Computed values

DFT-r2SCAN gives Ta3Mo2Fe (P4/mmm) a lattice constant a of 3.186 Å, a lattice constant c of 9.440 Å, a density of 13.70 g/cm³, a mean distance to the nearest neighbour of 2.737 Å and a shortest distance between two atoms of 2.711 Å. DFT (LDA) predicts that substitutional tantalum on the platinum site (Ta<sub>Pt</sub>) in 1T-platinum(IV) sulfide (P-3m1, No. 164) (1 in 9) (remark: doubtful: it includes the strain energy of another functional's geometry) has a substitution energy of -0.82 eV.